Simulation summary

Within r2SCAN+rVV10, the (110) face of HgCd7Te8 (F-43m) (terminated by half a layer of Cd4Te4, with HgCd3Te4 beneath, from the bulk band edges) is found to have an IP of 5.60 eV.

The (110) face of brownmillerite Ba2In2O5 (terminated by half a layer of In, with BaO beneath, from the bulk band edges) was studied in DFT-r2SCAN, where its IP equals 3.90 eV.

Within DFT-HSE06, the (001) face of ZnMn2F6 (P4_2/mnm) (ZnF2-terminated, with MnF2 beneath, from the bulk band edges) is found to have an IP of 6.76 eV.

The (100) surface of K2PdBr4 (P4/mmm) (ending in half a plane of K over 2 Br, from the bulk band edges) was studied in DFT-HSE06, where its IP equals 5.52 eV.

Within DFT-r2SCAN, the (010) face of BaSr2O3 (Immm) (BaSr2O3-terminated, with BaSr2O3 beneath, from the bulk band edges) is found to have an IP of 3.51 eV.

Within r2SCAN+rVV10, the (-112) surface of Ge4SeS3 (P-1) (ending in 2 S over Se, from the bulk band edges) is found to have an IP of 5.40 eV.

The (100) face of LiAsO3 (C2/c) (terminated by half a layer of Li, with O beneath, from the bulk band edges) was studied in DFT-HSE06, where its IP equals 7.43 eV.

Within DFT-HSE06, the (10-1) face of Pd(NO3)2 (P2_1/c) (terminated by half a layer of O, with N, O, half a layer of O, half a layer of O, Pd, N, O, half a layer of O and 2 O beneath, from the bulk band edges) is found to have an IP of 8.21 eV.

Within r2SCAN+U, the (110) face of MgV3O7 (Pnma) (O-terminated, with V and 2 O beneath, from the bulk band edges) is found to have an IP of 6.24 eV.

The (11-1) surface of Sr3NiScO6 (C2/c) (ending in 2 Sr over O, from the bulk band edges) was studied in r2SCAN+U, where its IP equals 3.03 eV.

Within DFT-HSE06, the (01-1) face of Yb2(C2O4)(HPO3)2·4H2O (P-1) (H-terminated, with OH beneath, from the bulk band edges) is found to have an IP of 8.70 eV.

The (101) face of K3ZnH5 (I4/mcm) (terminated by half a layer of H, with H and K beneath, from the bulk band edges) was studied in DFT-r2SCAN, where its IP equals 4.89 eV.

The (100) face of AlCrSbO6 (P4_2nm) (terminated by 3 O, with AlCrSb beneath, from the bulk band edges) was studied in DFT-HSE06, where its IP equals 8.88 eV.

The (102) face of PbS3 (P2_1/m) (terminated by Pb (out of PbS), with S (out of PbS) and S beneath, from the bulk band edges) was studied in r2SCAN+rVV10, where its IP equals 4.48 eV.

The (001) surface of T-YTaO4 (I41/a) (ending in 2 O over YTa, from the bulk band edges) was studied in DFT-r2SCAN, where its IP equals 7.84 eV.

Within DFT-HSE06, the (001) face of CuAlTe2 (Pm) (Te-terminated, with CuAl beneath, from the bulk band edges) is found to have an IP of 4.89 eV.